First-principles data

a-SiO2 slab with 4.1 surface OH per nm², reaction MoOF4 → MoOF3* + F* (opening one of the surface's Si-O bonds), surface cell area 1.45 nm², p = 10 Pa by transition-state theory on r2SCAN+rVV10 (remark: this method missed its lab check on sticking probabilities; one patch of a glass that a learned potential made; the slab has a lower form; with estimated vibrations) => log10 of the prefactor of the reaction from the adsorbed state in s⁻¹ (250 °C) 12.5, log10 of the rate constant of the reaction from the adsorbed state in s⁻¹ (250 °C) 5.2
a-HfO2 slab with 6.7 surface OH per nm², reaction HfCl4 → HfCl3* + Cl* at a full inhibitor layer of ethanethiol (bound by EtSH + OH* → C2H5S* + H2O; 3.3 per nm²), surface cell area 1.19 nm², p = 10 Pa by transition-state theory on r2SCAN+rVV10 (remark: not checked against measurements; from a constrained structure, not a true saddle; one patch of a glass that a learned potential made; the top may be a constrained point on the way into the layer; with estimated vibrations) => log10 of the prefactor of the reaction from the adsorbed state in s⁻¹ (250 °C) 13.1, log10 of the rate constant of the reaction from the adsorbed state in s⁻¹ (250 °C) 2.1
clean (110) surface of tungsten, reaction [C4H7O]* + Hf(NEtMe)4 → NEtMe* + [C4H7O]Hf(NEtMe)3* (Hf(NEtMe)4 = tetrakis(ethylmethylamido)hafnium) at a full inhibitor layer of butanal (bound by butanal → C4H7O* + ½ H2; 4.0 per nm²), less one molecule per cell,, surface cell area 1.48 nm², p = 10 Pa by transition-state theory on r2SCAN+rVV10 (remark: not checked against measurements; from a constrained structure, not a true saddle; with estimated vibrations) => log10 of the prefactor of the reaction from the adsorbed state in s⁻¹ (250 °C) 9.4, log10 of the rate constant of the reaction from the adsorbed state in s⁻¹ (250 °C) -11.5
a-Si3N4 with 4.3 NH2/nm² and 4.3 NH/nm², reaction RuO4 → RuO4* (in which the surface's Si-N bond parts) at a full inhibitor layer of butanoic acid (bound by nPrCOOH + NH2* → C4H7O2* + NH3; 4.3 per nm²), surface cell area 1.16 nm², p = 10 Pa by transition-state theory on r2SCAN+rVV10 (remark: not checked against measurements; from a constrained structure, not a true saddle; its edge-sharing tetrahedra may be unusually reactive; its electronic state is in doubt; one patch of a glass that a learned potential made; the slab has a lower form; with estimated vibrations) => log10 of the prefactor of the reaction from the adsorbed state in s⁻¹ (250 °C) 12.3, log10 of the rate constant of the reaction from the adsorbed state in s⁻¹ (250 °C) -37.8
bare Ru(0001), reaction Ta(NMe2)5 → Ta(NMe2)4* + NMe2* (Ta(NMe2)5 = pentakis(dimethylamido)tantalum) at a full inhibitor layer of acetic acid (bound by AcOH → C2H3O2* + ½ H2; 7.6 per nm²), 1.57 nm² cell, gas at 10 Pa by transition-state theory on r2SCAN+rVV10 (remark: not checked against measurements; a surface atom is drawn up, over an unknown barrier; from a constrained structure, not a true saddle; its electronic state is in doubt; the top may be a constrained point on the way into the layer; with estimated vibrations) => log10 of the prefactor of the reaction from the adsorbed state in s⁻¹ (250 °C) 9.6, log10 of the rate constant of the reaction from the adsorbed state in s⁻¹ (250 °C) -45.8
a-Al2O3 slab with 7.2 surface OH per nm², reaction [C2H3O2]* + MoOCl4 → Cl* + [C2H3O2]MoOCl3* at a full inhibitor layer of acetic acid (bound by AcOH + OH* → C2H3O2* + H2O; 5.4 per nm²), less one molecule per cell,, surface cell area 1.11 nm², p = 10 Pa by transition-state theory on r2SCAN+rVV10 (remark: not checked against measurements; one patch of a glass that a learned potential made; the reference layer relaxed to a lower form; the slab has a lower form; with estimated vibrations) => log10 of the prefactor of the reaction from the adsorbed state in s⁻¹ (400 °C) 13.2, log10 of the rate constant of the reaction from the adsorbed state in s⁻¹ (400 °C) -2.5
clean TiN(100), reaction [C5H9O2]* + MoO2Cl2 → Cl* + [C5H9O2]MoO2Cl* at a full inhibitor layer of pivalic acid (bound by tBuCOOH → C5H9O2* + ½ H2; 3.9 per nm²), less one molecule per cell,, surface cell area 1.78 nm², p = 10 Pa by transition-state theory on r2SCAN+rVV10 (remark: not checked against measurements; a higher saddle may lie on the way; an unconfirmed saddle; other bonds change too; the adsorbed precursor is ionized, so this holds only at about one per cell; with estimated vibrations) => log10 of the prefactor of the reaction from the adsorbed state in s⁻¹ (400 °C) 10.5, log10 of the rate constant of the reaction from the adsorbed state in s⁻¹ (400 °C) -4.9